| Formula | Symmetry | Theory | Remark | B/G | Longitudinal sound velocity [km/s] | Transverse sound velocity [km/s] | Debye velocity [km/s] | Characteristic Debye temperature Θ [K] | Minimum lattice thermal conductivity κ_min [W m⁻¹ K⁻¹] |
|---|---|---|---|---|---|---|---|---|---|
| CrNi2Pt | P4/mmm | DFT (r2SCAN) | metallic, and in good metals electrons carry most of the heat | 1.80 | 5.34 | 3.02 | 3.36 | 432 | 1.2 |
| BaSrMgAs2 (barium strontium magnesium arsenide) | Cmc21 | r2SCAN+rVV10 | - | 1.69 | 4.01 | 2.31 | 2.56 | 245 | 0.49 |
| KNiH9C2O10 | P-1 | r2SCAN+U | - | 2.07 | 5.24 | 2.84 | 3.17 | 455 | 1.4 |
| Nb-V-Au compound Nb2VAu | P4/mmm | DFT (r2SCAN) | metallic, and in good metals electrons carry most of the heat | 5.14 | 4.66 | 1.83 | 2.07 | 241 | 0.71 |
| SnNb2O6 (tin niobium oxide) | C2/c | DFT (r2SCAN) | - | 1.90 | 5.79 | 3.22 | 3.59 | 454 | 1.2 |
| Ca2Pb3(AsO4)3Cl | P63/m | DFT (r2SCAN) | - | 2.38 | 4.18 | 2.17 | 2.43 | 291 | 0.77 |
| La-Cu-In compound La2CuIn3 | Pmm2 | DFT (r2SCAN) | metallic, and in good metals electrons carry most of the heat | 1.70 | 3.87 | 2.22 | 2.47 | 245 | 0.52 |
| LiCuO2 | C2/m | DFT (r2SCAN) | - | 1.88 | 5.86 | 3.27 | 3.64 | 516 | 1.6 |
| Sc-Pd-Al compound Sc2Pd3Al9 | C2/c | DFT (r2SCAN) | metallic, and in good metals electrons carry most of the heat | 1.58 | 6.77 | 3.97 | 4.40 | 518 | 1.3 |
| K-phase YSiO2N | C2/c | DFT (r2SCAN) | - | 1.82 | 7.22 | 4.07 | 4.52 | 573 | 1.5 |
| Hf2Ni3CuGa2 | P3m1 | DFT (r2SCAN) | metallic, and in good metals electrons carry most of the heat | 1.97 | 5.12 | 2.82 | 3.14 | 385 | 1.0 |
| Ca-Y-Ag compound Ca3YAg4 | P4/mmm | DFT (r2SCAN) | metallic, and in good metals electrons carry most of the heat | 2.58 | 3.58 | 1.81 | 2.03 | 207 | 0.47 |
| CdBiSb (cadmium bismuth antimonide) | C2 | r2SCAN+rVV10 | metallic, and in good metals electrons carry most of the heat | 2.84 | 2.54 | 1.25 | 1.40 | 133 | 0.29 |
| Ca-Rh-Zn compound CaRh2Zn4 | P42/mnm | DFT (r2SCAN) | metallic, and in good metals electrons carry most of the heat | 4.25 | 4.28 | 1.81 | 2.05 | 240 | 0.68 |
| Na2BeB2O5 | C2/c | DFT (r2SCAN) | - | 1.88 | 6.55 | 3.65 | 4.07 | 557 | 1.6 |
| V4WMo3 | Pmmm | DFT (r2SCAN) | metallic, and in good metals electrons carry most of the heat | 3.66 | 5.81 | 2.60 | 2.93 | 360 | 1.0 |
| Y2TiZnAs2O2 | P-4m2 | DFT (r2SCAN) | metallic, and in good metals electrons carry most of the heat | 1.88 | 5.10 | 2.85 | 3.17 | 366 | 0.90 |
| MoP3O9 | Cc | r2SCAN+U | - | 1.39 | 5.51 | 3.34 | 3.69 | 466 | 1.2 |
| Bi2ScGaO6 | P21/c | DFT (r2SCAN) | - | 2.37 | 5.70 | 2.96 | 3.32 | 427 | 1.2 |
| Hf6MnAs2 (hafnium manganese arsenide) | P-62m | DFT (r2SCAN) | metallic, and in good metals electrons carry most of the heat | 1.85 | 4.27 | 2.39 | 2.66 | 297 | 0.71 |
| ThOTe | P4/nmm | DFT (r2SCAN) | - | 1.21 | 2.94 | 1.84 | 2.03 | 209 | 0.44 |
| WFeB (tungsten iron boride) | Pnma | DFT (r2SCAN) | metallic, and in good metals electrons carry most of the heat | 1.62 | 6.27 | 3.65 | 4.05 | 552 | 1.6 |
| Ba-La-In compound BaLaIn | P4/nmm | DFT (r2SCAN) | metallic, and in good metals electrons carry most of the heat | 1.90 | 2.74 | 1.52 | 1.69 | 146 | 0.27 |
| Mg-Cu-Al compound MgCuAl4 | Cmcm | DFT (r2SCAN) | metallic, and in good metals electrons carry most of the heat | 2.04 | 6.58 | 3.59 | 4.00 | 466 | 1.2 |
| La-Ni-Zn compound La3Ni6Zn5 | Immm | DFT (r2SCAN) | metallic, and in good metals electrons carry most of the heat | 3.62 | 4.03 | 1.81 | 2.05 | 238 | 0.65 |
| Ti-Nb-Mo-Co compound TiNbMoCo | F-43m | DFT (r2SCAN) | metallic, and in good metals electrons carry most of the heat | 2.09 | 6.11 | 3.30 | 3.68 | 445 | 1.2 |
| C13H18Cl2FeN4O | P1 | r2SCAN+rVV10 | - | 2.58 | 3.76 | 1.90 | 2.13 | 294 | 0.91 |
| Rb2Si2S5 | C2/c | r2SCAN+rVV10 | - | 2.16 | 3.34 | 1.78 | 1.99 | 197 | 0.42 |
| Hf-Rh-Ir-Sn compound HfRhIrSn | I-4m2 | DFT (r2SCAN) | metallic, and in good metals electrons carry most of the heat | 2.55 | 4.68 | 2.38 | 2.66 | 310 | 0.80 |
| DyPo | Fm-3m | r2SCAN+rVV10 | metallic, and in good metals electrons carry most of the heat | 3.89 | 2.90 | 1.27 | 1.43 | 136 | 0.31 |
| LaPt2Ge (lanthanum platinum germanide) | Cmcm | DFT (r2SCAN) | metallic, and in good metals electrons carry most of the heat | 8.11 | 3.49 | 1.14 | 1.29 | 140 | 0.43 |
| La-Y-Al compound La5YAl6 | Immm | DFT (r2SCAN) | metallic, and in good metals electrons carry most of the heat | 1.78 | 4.38 | 2.48 | 2.76 | 274 | 0.58 |